First-principles data

[PBE] Ba2ErNbO6 (I4/m): density = 6.90 g/cm³, energy above competing phases = -44 meV/atom
[PBE] Na13Zn4As3 (R3m): density = 2.65 g/cm³, energy above competing phases = 43 meV/atom, cohesive energy = 1.60 eV/atom, states at Fermi level = 0.25 per eV per atom
[PBE] YCo2 (Cmcm): density = 6.93 g/cm³, energy above competing phases = 57 meV/atom, cohesive energy = 4.87 eV/atom, states at Fermi level = 1.09 per eV per atom
[r2SCAN] TaCoP (Pnma): density = 11.97 g/cm³, cohesive energy = 6.16 eV/atom, states at Fermi level = 0.43 per eV per atom